Q: What does vdW-DF-cx give for Bi$_2$Al$_2$Te$_5$ (P-3m1)?
A: The magnetic moment is 0.0 μB/atom.

Q: What does r²SCAN give for PaZn$_3$ (P6$_3$/mmc)?
A: The magnetic moment is 0.0 μB/atom.

Task: estimate the r²SCAN result for antiperovskite tetrairon nitride.
Answer: magnetic moment 2.2 μB/atom
Experimentally, it has a saturation moment per atom of 1.8 μB (γ', 0 K).

Q: What does r²SCAN+rVV10 give for MnP-type zirconium monotelluride (Pnma)?
A: The magnetic moment is 0.0 μB/atom.

Q: What does r²SCAN give for Cu$_2$HgGeSeS$_3$ (Cm)?
A: The magnetic moment is 0.0 μB/atom.

Task: estimate the r²SCAN result for Ac2PuO6 (Pnnm) (remark: the magnetic order is undecided).
Answer: magnetic moment 0.2 μB/atom

Q: What does r²SCAN give for MgNi2Sn (Fm-3m)?
A: The magnetic moment is 0.0 μB/atom.

Task: estimate the r²SCAN result for YZr$_4$N$_4$ (I4/m).
Answer: magnetic moment 0.0 μB/atom

Task: estimate the HSE06 result for ullmannite-type IrSbSe (P213).
Answer: magnetic moment 0.0 μB/atom

Q: What does rev-vdW-DF2 give for GeTe2 (P-3m1)?
A: The magnetic moment is 0.0 μB/atom.

Task: estimate the r²SCAN result for MnNi$_3$Ge$_2$ (P2$_1$/m).
Answer: magnetic moment 0.0 μB/atom

Task: estimate the r²SCAN result for MgFe(CO$_3$)$_2$ (R-3) (remark: the magnetic order is undecided).
Answer: magnetic moment 0.4 μB/atom

Task: estimate the r²SCAN+rVV10 result for BaAs$_2$P (C2).
Answer: magnetic moment 0.0 μB/atom

Q: What does r²SCAN give for La$_2$Ni (C2/m) (remark: the magnetic order is undecided)?
A: The magnetic moment is 0.1 μB/atom.

Q: What does r²SCAN give for antiperovskite Ti$_3$AlC?
A: The magnetic moment is 0.0 μB/atom.

Task: estimate the r²SCAN result for NaSrAsO$_4$ (P6$_1$).
Answer: magnetic moment 0.0 μB/atom